Calculated properties

When the nearest metal to an H on metal at an O vacancy holding two H (charge 0) in InGaZnO4 in the amorphous phase is calculated with HSE06 on r2SCAN geometries (remark: such values missed their lab check; a learned potential made the glass; some sites include a lasting rearrangement of the glass), the site-averaged magnitude of the ⁷¹Ga NMR quadrupolar coupling C_Q (7 such Ga sites) is 14.9 MHz, the min abs(C_Q) of ⁷¹Ga for 7 sites with Ga as that atom is 7.6 MHz, the maximum absolute ⁷¹Ga quadrupolar coupling constant C_Q among 7 sites where that atom is Ga is 26.5 MHz and the 1σ site-to-site scatter of the unsigned ⁷¹Ga quadrupole coupling C_Q (e²qQ/h) for 7 sites where the atom in question is Ga is 7.0 MHz.

We ran HSE06 on r2SCAN geometries on the nearest metal to an H on metal at an O vacancy holding two H (charge 0) in amorphous Ga-Zn-O with Ga:Zn = 5:1 (remark: such values missed their lab check; a learned potential made the glass) and found that its site-averaged magnitude of the ⁷¹Ga NMR quadrupolar coupling C_Q (4 such Ga sites) is 18.2 MHz, its min abs(C_Q) of ⁷¹Ga for 4 sites with Ga as that atom is 11.6 MHz, its maximum absolute ⁷¹Ga quadrupolar coupling constant C_Q among 4 sites where that atom is Ga is 26.7 MHz and its 1σ site-to-site scatter of the unsigned ⁷¹Ga quadrupole coupling C_Q (e²qQ/h) for 4 sites where the atom in question is Ga is 6.6 MHz.

We ran HSE06 on r2SCAN geometries on a metal with a share of the trapped electrons at interstitial H (charge -1; with two electrons trapped on metals) in amorphous In-Ga-O with In:Ga = 3:1 (remark: such values missed their lab check; a learned potential made the glass; some sites may ionize in a larger cell; some sites include a lasting rearrangement of the glass; most sites are probably less stable than at charge +1) and found that its site-averaged magnitude of the ⁷¹Ga NMR quadrupolar coupling C_Q (4 such Ga sites) is 16.0 MHz, its min abs(C_Q) of ⁷¹Ga for 4 sites with Ga as that atom is 13.6 MHz, its maximum absolute ⁷¹Ga quadrupolar coupling constant C_Q among 4 sites where that atom is Ga is 21.1 MHz and its 1σ site-to-site scatter of the unsigned ⁷¹Ga quadrupole coupling C_Q (e²qQ/h) for 4 sites where the atom in question is Ga is 3.4 MHz.

When the metal atom (of those within 4 Å) whose 1s level changes most at an O vacancy (charge +2) in Ga2O3 in the amorphous phase is calculated with r²SCAN (remark: such values missed their lab check; a learned potential made the glass; some sites aren't minima in HSE06; some sites include a lasting rearrangement of the glass), the site-averaged magnitude of the ⁷¹Ga NMR quadrupolar coupling C_Q (16 such Ga sites) is 27.5 MHz, the min abs(C_Q) of ⁷¹Ga for 16 sites with Ga as that atom is 9.5 MHz, the maximum absolute ⁷¹Ga quadrupolar coupling constant C_Q among 16 sites where that atom is Ga is 53.5 MHz, the 1σ site-to-site scatter of the unsigned ⁷¹Ga quadrupole coupling C_Q (e²qQ/h) for 16 sites where the atom in question is Ga is 13.1 MHz, the size of the quadrupole coupling C_Q of ⁷¹Ga (mean over the 12 sites where it's bonded to 4 O) is 30.4 MHz and the size of the quadrupole coupling C_Q of ⁷¹Ga (mean over the 3 sites where it's bonded to 5 O) is 16.8 MHz.

We ran HSE06 on r2SCAN geometries on a metal with a share of the trapped electrons at an O vacancy (charge 0) in amorphous In-Ga-Zn oxide (In:Ga:Zn = 2:1:1) (remark: such values missed their lab check; a learned potential made the glass; some sites may ionize in a larger cell) and found that its maximum absolute ⁷¹Ga quadrupolar coupling constant C_Q among 16 sites where that atom is Ga is 32.9 MHz and its 1σ site-to-site scatter of the unsigned ⁷¹Ga quadrupole coupling C_Q (e²qQ/h) for 16 sites where the atom in question is Ga is 5.6 MHz.